Simulation summary

cubic Ti₂CuZn (Fm-3m) by DFT-r2SCAN → E_f -0.14 eV atom⁻¹
CoNi (R-3m) by DFT-r2SCAN → E_f 0.02 eV atom⁻¹
Li2BiSbSeS3 (R3m) by r2SCAN+rVV10 → E_f -0.80 eV atom⁻¹
orthorhombic TlPO₃ (P2₁2₁2₁) by DFT-r2SCAN → E_f -1.99 eV atom⁻¹
tetragonal PdIBr (I-4) by DFT-r2SCAN → E_f -0.34 eV atom⁻¹
rhombohedral Rb₁₆HgZn₄P₈ (R-3m) by DFT-HSE06 → E_f -0.38 eV atom⁻¹
tetragonal scheelite BiVO₄ by r2SCAN+D4 → E_f -2.17 eV atom⁻¹
tetragonal Pt₂HfO₆ (P4₂/mnm) by DFT-r2SCAN → E_f -1.63 eV atom⁻¹
orthorhombic ScZr₂Pd (Cmcm) by DFT-r2SCAN → E_f -0.38 eV atom⁻¹
tetragonal K₂SrTe (I4/mmm) by r2SCAN+rVV10 → E_f -0.96 eV atom⁻¹
trigonal Sc₃Ni₂AuSnSb₂ (P3m1) by DFT-r2SCAN → E_f -0.90 eV atom⁻¹
cubic LiFe₂V₃O₈ (P4₃32) by r2SCAN+U → E_f -2.24 eV atom⁻¹
tetragonal Li₃CaHf₈Zr₄N₁₆ (I4/mmm) by DFT-r2SCAN → E_f -1.78 eV atom⁻¹
orthorhombic Hf₂Sn₄Ta₂O₁₃ (C222₁) by DFT-r2SCAN → E_f -2.60 eV atom⁻¹
rhombohedral RbNaMo₂O₄ (R-3m) by r2SCAN+U → E_f -1.90 eV atom⁻¹
monoclinic Si₃F₁₀ (P2₁) by DFT-HSE06 → E_f -3.14 eV atom⁻¹